We ran PET-OMAD-S (machine-learned potential) on GaYN2 (P3m1) and found that its energy of formation is -0.9 eV/atom. We ran PBE on Ga₂Te₃ (gallium(III) telluride) (Cc) and found that its density is 5.295 g/cm³, its mean distance to the nearest neighbour is 2.636 Å, its lattice constant a is 7.345 Å, its lattice constant b is 12.88 Å, its lattice constant c is 7.317 Å and its β of the conventional cell is 108.8 °. In the lab, Ga2Te3 (zinc blende, F-43m) shows a density of 5.57 g/cm³. We ran PET-OMat-S (machine-learned potential) on GaTe (R3m) (remark: doubtful: it includes the strain energy of another functional's geometry) and found that its energy relative to the P63/mmc structure is 0.49 meV/atom. We ran PBE on HfN₅Nb₂Ta₂ (I4mm) (under biaxial strain of +1.5% in the (001) plane) and found that its mean in-plane stress, positive in tension is 10.09 GPa. We ran LDA+U on BiKO₆Ti₂ (I-42m) and found that its volume is 11 Å³/atom. When MgO₂Sn (P2₁/m) (strained +3.6% in shear between [001] and [010]) is calculated with r2SCAN+D3(BJ), the mean distance to the nearest neighbour is 2.022 Å, the shortest distance from Mg to its first shell of neighbours is 1.979 Å and the longest distance from Mg to its first shell of neighbours is 2.008 Å. When NbP (niobium phosphide) (I4₁md) is calculated with PBEsol, the volume is 16 Å³/atom. When CdHg₂S₃ (C222) is calculated with MACE-MPA-0 (machine-learned potential), the lowest optical phonon at the zone centre (negative if imaginary) is 22.87 cm⁻¹. When a 2D sheet of MoSeTe is calculated with LDA (remark: doubtful), the electron affinity is 4.5 eV. When GeHf₃O₈ (P2/m) is calculated with r2SCAN, the energy of formation is -3.3 eV/atom. We ran PBE+D3(BJ) on TiS₂ (titanium disulfide) (P-3m1) and found that its bulk modulus is 46 GPa. Measurements on it find a bulk modulus of 45.9 GPa. When hexagonal manganese telluride (under biaxial strain of -3% in the (0001) plane) is calculated with PBE, the net moment is 0.0 μB/atom.